Simulation summary

Calculations on P42/nmc Hf₀.₅Zr₀.₅O₂ containing 6.25 cation% Gd, 3.12 cation% Si and compensating vacancies on 1.56% of O sites (stress-free, one quasi-random Zr15Hf14Gd2SiO63 cell) with HSE06 on r²SCAN+rVV10 geometries (remark: not checked against measurements; 4f levels left out) yield a HOMO offset relative to the polar orthorhombic Pca2_1 phase, with levels aligned at the anions of -0.12 eV and a conduction-band offset relative to the polar Pca21 phase (anion-aligned) of 0.39 eV. With ωB97M-V//ωB97X-D3(BJ), we obtain for the gas-phase dissociative electron attachment e⁻ + Rh(SiH3)(CO)3 → Rh(SiH3)(CO)2⁻ + CO (remark: not checked against measurements) a thermodynamic threshold energy at 0 K of -0.24 eV. With DFT-HSE06, we obtain for S incorporated on the O sublattice in periclase (magnesia) (net spin 1 μB at charge +1 and 0 μB at charge 0) (remark: such energies were too low in their lab check) a vertical emission energy for recombination of a conduction band electron with the defect in charge state +1 of 4.94 eV and a Franck-Condon photoionization energy for hole release from charge +1 of 1.60 eV. Calculations on Ru(CH2CHCHCH2)(CO)3 adsorbed on Ru(0001) with optB88-vdW//rev-vdW-DF2 (remark: the same calculation in rev-vdW-DF2 missed its lab check) yield a ΔE_ads (negative for stable adsorption) of -4.00 eV and a formation energy relative to Ru(s), CH₄(g), H₂O(g) and H₂(g) of 5.92 eV. With r²SCAN+rVV10, we obtain for the reaction Hf* + Cl* + Hdmae(g) → Hf(dmae)* + HCl(g) (dmae = 2-dimethylaminoethoxide) at a top Hf atom (originally bonded to 4 O and 3 Cl) on chlorinated m-HfO₂(1̄11), Cl areal density 9.2 × 10¹⁴ cm⁻² (1.31 nm² cell) (remark: not checked against measurements; includes the strain of a crowded layer; may include a rearrangement of the surface) a ΔE of ligand uptake of -1.13 eV. Calculations on the band of the symmetric C-H stretch of CH3 bonded to Si (3 modes per cell) at the reacting site after the step N-H* + SiMe3(NMe2) → N-SiMe3* + HNMe2 on α-cristobalite SiO₂(101) at a coverage of 4.9 NH₂ nm⁻² (1.6 nm² cell) with r²SCAN+rVV10 (remark: such values missed their lab check in r2SCAN+rVV10; one of several forms of this termination; the product may have lower forms) yield an intensity-weighted band centre (harmonic) of 3009 cm-1, a Morse estimate of the anharmonic vibrational wave number of 2881 cm-1 and a harmonic frequency with H replaced by D of 2161 cm-1. With PBEsol on rescaled r²SCAN geometries, we obtain for a free-standing 1.16 nm thick (100) film of Ir in Fm-3m (6 atomic layers, with 6.7 N atoms/nm² adsorbed in an ordered layer on the top face, 300 K, current along [011]) (remark: not checked against measurements) a ballistic conductance per width G/W at -0.2 eV relative to the Fermi level of 19.2 G₀/nm, a ballistic conductance per width G/W at -0.1 eV relative to the Fermi level of 17.6 G₀/nm, a ballistic conductance per width G/W at +0.1 eV relative to the Fermi level of 19.3 G₀/nm and a ballistic conductance per width G/W at +0.2 eV relative to the Fermi level of 19.2 G₀/nm. With r²SCAN + Landauer transport, we obtain for the asymmetric 61.9° grain boundary (1 -5 5)/(-7 -1 1) (Σ17) in bcc Nb (remark: this method missed its lab check; may depend on the cell's size; may not be converged) a RA of 0.672 fΩ m², a 1 − T̄ for electrons incident from the (1 5̄ 5) grain (T̄ = mean transmission probability) of 55.3 %, a 1 − T̄ for electrons incident from the (7̄ 1̄ 1) grain (T̄ = mean transmission probability) of 56.7 % and a Landauer G/A of 0.8338 ×10¹⁵ S/m². With DFT-r2SCAN, we obtain for one added water molecule (whole or as two hydroxyls) in amorphous In-Ga-Zn oxide (In:Ga:Zn = 4:1:1) (charge 0, as two hydroxyls, with O bonded to Ga at 1.86 Å, In at 2.19 Å, and O bonded to Zn at 2.10 Å, In at 2.25 Å, In at 2.27 Å) (remark: a learned potential made the glass) a harmonic frequency of the defect's highest localized mode with the host clamped of 3390 cm-1 and an average partial charge of that oxygen from Bader analysis of -1.29 e. Calculations on the reaction tmeda* → CH3N(CH2)CH2CH2N(CH3)CH3* + H* on Al/Co-terminated CoAl(110) (tmeda: tetramethylethylenediamine) with harmonic transition-state theory on r²SCAN+rVV10//rev-vdW-DF2 (remark: the same calculation in rev-vdW-DF2 missed its lab check on barriers; the slab's lower magnetic state isn't used) yield a log10 of the forward rate constant in s⁻¹ at 200 °C of 8.3, a log10 of the forward rate constant in s⁻¹ at 300 °C of 9.1, a log10 of the forward rate constant in s⁻¹ at 400 °C of 9.7, a lg(k_rev/s⁻¹) at 300 °C, site-normalised, unit coverages of 0.2 and a log10 of the reactive uptake coefficient per gas-surface collision at T = 300 °C of 0.0. With r²SCAN+rVV10, we obtain for the reaction Hf(NMe2)4 → C8H23HfN4* + H* (by C-H scission; Hf(NMe2)4 = tetrakis(dimethylamido)hafnium) at a full inhibitor layer of diethyl sulfide (bound by Et2S → C4H9S* + ½ H2; 2.7 per nm²) on bare (111) face of copper (1.48 nm² cell) (remark: the inhibitors move aside, over an unknown barrier) a Bader charge of the reacting Cu atom at the transition state of 0.06 e, a Bader charge of the reacting C atom at the transition state of 0.53 e and a Bader charge of the reacting H atom at the transition state of -0.26 e. With DFT-HSE06, we obtain for strontium-substituted ZrO₂ in the ferroelectric o-phase (Pca21) with a cation doping level of 6.25%, a compensating vacancy concentration of 3.12% of O sites and sequential dopant filling of adjacent (001) cation layers (stress-free, Zr30Sr2O62 cell) (remark: not checked against measurements) an ε∞ (mean) of 4.56. Calculations on a Si atom (in C5H16NSi2; bonded to N and 2 C, and to 2 W of the surface) of reacted SiMe3(NHSiMe3) (split into C5H16NSi2 (on W) and CH3 (on W)) on adsorbate-free W (110) facet (coverage 0.88 per nm²) with PBEsol ΔSCF on r²SCAN+rVV10 geometries (remark: its lab check passed, but had no case like this; other products may be lower) yield an EB(Si 2p3/2) (EF = 0, calibrated to one experimental line) of 100.31 eV. Calculations on a C atom (in C9H9O3Ru; bonded to O and Ru) of the adsorbed product of the step Ru(dmbd)(CO)3 → C9H9O3Ru* + H* (Ru(dmbd)(CO)3 dissociates at a C-H bond of one of the diene's methyls; dmbd = 2,3-dimethylbutadiene) on adsorbate-free Pt (111) facet (coverage 0.94 per nm²) with RPBE ΔSCF on r²SCAN+rVV10 geometries (remark: not checked against measurements; the program warned about the relaxation's electronic state; the product may have lower forms) yield a C 1s core-level shift (work function of the adsorbate-free surface added) with respect to C bound to O and Ru in gaseous Ru(dmbd)(CO)₃ of -0.96 eV. Calculations on an O atom (in C2H6AlO3; bonded to C and O; accepting an H bond from O) of the adsorbed product of the step O-AlMe2* + O3 → O-AlMe(OOOMe)* (earlier: AlMe3 monomer binds at O-H and loses Me as CH4) on hydroxylated α-Al2O3(0001), with 15.3 bridging OH per nm² (coverage 0.73 per nm²) with r²SCAN on r²SCAN+rVV10 geometries (remark: the product may have lower forms; less sure, as electrons probably drifted into a level that the hole pulls down) yield a Bader charge of O with the core hole (hole charge included) of -0.38 e and a Bader electrons gained by the adsorbate upon core-hole creation (overestimates the charge transfer) of 0.12. With r²SCAN (VASP), we obtain for Si on P's site at the intrinsic stacking fault on (111) in GaP in F-43m (charge -1) (remark: not checked against measurements; uncertain by about 0.005 eV from the potential step across the fault) a dopant segregation energy at the site closest to the fault plane, taken from the side of the polar fault with the lower dopant energy, negative values meaning segregation is favored of 0.005 eV and a dopant segregation energy at the most favorable site near the fault, taken from the side of the polar fault with the lower dopant energy, negative values meaning segregation is favored of -0.002 eV. With ωB97M(2)//PBE0-D3(BJ), we obtain for the gas-phase reaction [Mo(OiPr)4]2 → 2 Mo(OiPr)4 (remark: not checked against measurements; a ground state's spin is unsure) a 298 K dissociation enthalpy of 205.0 kJ/mol. With r²SCAN+rVV10, we obtain for O on an inner site of N in free-standing monolayer WSi2N4 (remark: not checked against measurements) a formation energy when neutral (from O2 gas and N2 gas) of -0.14 eV. With DFT-r2SCAN, we obtain for N on O's site next to S on O's site in wurtzite ZnO in P63mc (charge -1) (remark: such values missed their lab check, which had only other elements) a Zn 2p BE shift vs. defect-free bulk in the initial-state approximation (single atom 3.6 Å from the defect centre, higher-valued of 2 environments at this distance) of -0.30 eV and an initial-state Zn 2p core-level binding energy shift relative to the pristine crystal for an atom 3.7 Å from the defect center of 0.19 eV. With scalar-relativistic ωB97M-V, we obtain for an isolated neutral Br–Re atom pair (lowest electronic state found, relative to the separate atoms) (remark: not checked against measurements; lacks spin-orbit coupling, which matters here) a V(r = 1.8 Å) of 3.116 eV, a V(r = 2 Å) of -0.939 eV and a V(r = 2.2 Å) of -2.303 eV. Calculations on the reaction 2 N (adatoms) → N2(g) (desorption of a group V dimer) at two adatoms in neighbouring hollows (bare N and bare N) on clean AlN(0001) with N adatoms (not counting the cost of moving one adatom there from the 2×2 pattern, 1.00 nm² cell) with HSE06-D3(BJ)//r²SCAN+rVV10 (remark: not checked against measurements) yield a reaction energy to the separated products of 3.68 eV. With RPBE//rev-vdW-DF2, we obtain for a Si₂ adsorbate on γ-phase TiAl(110) with Al termination (remark: the same calculation in rev-vdW-DF2 missed its lab check) an E_f (vs. SiH₄(g), H₂(g)) of -0.49 eV. Calculations on O trapped at a vacancy of Ni in trinickel aluminide (Ni₃Al) in Pm3̄m (O next to 4 Ni) with DFT-r2SCAN (remark: run without spin, though r2SCAN would give the crystal moments; rough, from a coarse k-mesh) yield a relaxation volume ΔV_rel of 1.6 Å3. With LDA on PBEsol geometries, we obtain for randomly placed P atoms on Co sites in Co in P63/mmc (3.1 per 100 lattice sites, begun with parallel moments) a mean absolute local magnetic moment of 1.40 μ_B and a highest absolute value of the atom-resolved magnetic moments mi of 1.53 μ_B.